Calculated properties

## wurtzite GaN in P63mc, Be on Ga's site next to Mn on Ga's site, charge -1, spin 2, about Cs symmetry, nucleus: Ga with 4 N at 1.93 to 1.97 Å, 3.13 Å from the atom with the most spin, mean of 2 alike
r²SCAN on HSE06 geometries results
remark: the isotropic part lacks core polarization; in a test radical the isotropic part was over 25% off the all-electron value
A<sub>iso</sub>(⁶⁹Ga): 18.8 MHz
anisotropic part (A∥ − a<sub>iso</sub>)/2 of the ⁶⁹Ga hyperfine interaction: 1.06 MHz